r2SCAN gives Mg₅Sn₂Ge₂ (Cmce, orthorhombic) a volume per atom of 21.7 Å³/atom.

r2SCAN predicts that WH (P63/mmc) has an ε2 at 3 eV excluding the intraband (Drude) term of 19 and an ε2 at 5 eV excluding the intraband (Drude) term of 16.

r2SCAN gives AgScPaS₄ (Imma, orthorhombic) a magnitude of the spin contribution to the protactinium magnetic moment in the presence of SOC of 0.80 Bohr magnetons.

r2SCAN gives Mg₂InTi₃S₈ (R3̄m, rhombohedral) a Drude plasma frequency of 0.39 eV, an rms electron group velocity at EF of 1.04 ×10⁵ m/s, a figure of merit ρ0λ of 387 ×10⁻¹⁶ Ω m², a lowest free-carrier plasma energy of 0.07 eV, a plasma frequency along the direction where it is highest of 0.48 eV and a resistivity × MFP along the best axis of 265 ×10⁻¹⁶ Ω m².

r2SCAN gives BaZn4 (I4/mmm) an ε2 at 0.5 eV excluding the intraband (Drude) term of 47, an ε2 at 0.75 eV excluding the intraband (Drude) term of 32, an ε2 at 1 eV excluding the intraband (Drude) term of 38, an ε2 at 1.25 eV excluding the intraband (Drude) term of 32, an ε2 at 1.5 eV excluding the intraband (Drude) term of 25 and an ε2 at 2 eV excluding the intraband (Drude) term of 18.

r2SCAN gives Yb2S3 (R-3c) an ε2 at 0.5 eV excluding the intraband (Drude) term of 24, an ε2 at 0.75 eV excluding the intraband (Drude) term of 14, an ε2 at 1 eV excluding the intraband (Drude) term of 6.8, an ε2 at 1.25 eV excluding the intraband (Drude) term of 4.5, an ε2 at 1.5 eV excluding the intraband (Drude) term of 3.2 and an ε2 at 2 eV excluding the intraband (Drude) term of 1.3.

r2SCAN predicts that Hf₄ZrFe₅ (P4/mmm, tetragonal) has a G-modulus of 79.0 GPa, a Young's modulus of 201 GPa, a Poisson's ratio of 0.28, a calculated density of 11.6 g/cm^3, a bulk modulus (K) of 149 GPa and a universal anisotropy index (5G_V/GR + KV/KR − 6) of 0.34.

HSE06 gives PbDyCuSe3 (Pnma) (remark: 4f levels left out) a calculated band gap of 2.08 eV.

r2SCAN predicts that ThGe₂ (Cmcm, orthorhombic) has a density of states at the Fermi level of 0.33 per eV per atom.

HSE06 predicts that SmYO2Br2 (P4mm) (remark: 4f levels left out) has a calculated band gap of 5.56 eV.

r2SCAN gives BaRuZnGa2 (P4/mmm) a Ga 4s electron count per atom (filled states) of 1.4, a centre of gravity of the occupied Ga 4s states with respect to the Fermi energy of -6.25 eV, a Ga 4p electron count per atom (filled states) of 2.3 and a centre of gravity of the occupied Ga 4p states with respect to the Fermi energy of -2.54 eV.

r2SCAN+rVV10 predicts that Ir(SH)S (R3m, rhombohedral) has an energy above the ground-state hull of 52 meV per atom, an E_coh per atom of 4.37 eV atom⁻¹, a calculated density of 6.54 g/cm^3 and a formation energy per atom including spin-orbit coupling of -0.347 eV atom⁻¹.

r2SCAN+rVV10 gives C₁₅H₁₅FN₂OS (Cc, monoclinic) an electron effective mass for density of states calculations of 15 m0, an effective density of states in the conduction band at 300 K of 1.5e+21 cm⁻³, a ΔE to next CB of 0.00 eV, an effective mass of a hole (m*h) of 2.3 m0, a mdh* of 3.7 m0 and an effective density of states for holes at T = 300 K of 1.8e+20 cm⁻³.

r2SCAN predicts that CaLa₄Ag₅ (P4/mmm, tetragonal) has a volume per atom of 27.3 Å³/atom.

r2SCAN predicts that V₅Ru₄Ir (P4/mmm, tetragonal) has an average Bader volume of V of 9.3 Å3, an average Bader volume of Ru of 17.3 Å3 and an average Bader volume of Ir of 19.7 Å3.

r2SCAN predicts that Ti₄FeCo (P4/mmm, tetragonal) has a Fe local moment of 1.17 Bohr magnetons and a Co local moment of 1.26 Bohr magnetons.

r2SCAN gives Zr₅Fe₃ (P4/mmm, tetragonal) a magnetization of 0.32 T and a DOS spin polarization at EF of -36 %.

r2SCAN gives Zn2GaAl9 (P4/mmm) a K0 of 88 GPa.

r2SCAN gives Ac₄AgO₇ (C2/m, monoclinic) a light transmittance τv of a 10 nm layer of 87 %, a spectral width of the hyperbolic regime of 1.14 eV and a mean imaginary dielectric constant ε₂ due to interband transitions at wavelengths of 800 to 2500 nm of 0.01.

r2SCAN+rVV10 predicts that Sr₃PbTe₄ (P4/mmm, tetragonal) has a distance between the nearest lead and tellurium atoms of 3.29 Å and a distance between the nearest strontium and tellurium atoms of 3.30 Å.

r2SCAN predicts that Sc₂InSn₂ (P4/mbm, tetragonal) has a Sc 3d electron count per atom (filled states) of 1.9, a centre of gravity of the occupied Sc 3d states with respect to the Fermi energy of -1.81 eV, an In 5s electron count per atom (filled states) of 1.2, a centre of gravity of the occupied In 5s states with respect to the Fermi energy of -5.80 eV, an In 5p electron count per atom (filled states) of 2.2 and a centre of gravity of the occupied In 5p states with respect to the Fermi energy of -3.59 eV.

r2SCAN predicts that La₃P₂O (Pnma, orthorhombic) has a density of states at the Fermi level of 0.76 per eV per atom.

r2SCAN+rVV10 predicts that Cs₄HClF₂ (P2/m, monoclinic) has a distance between the nearest cesium and fluorine atoms of 2.97 Å, a distance between the nearest cesium and hydrogen atoms of 3.24 Å and a distance between the nearest cesium and chlorine atoms of 3.33 Å.

r2SCAN+U predicts that MnO(SO₄) (P1̄, triclinic) has a CBM effective mass of 1.00 m0.